Computed values

According to r2SCAN, LiTiRhPb in F-43m has a volume of 16.1 Å³/atom. According to r2SCAN, CaMgSb in I4/mmm has a volume of 26.8 Å³/atom.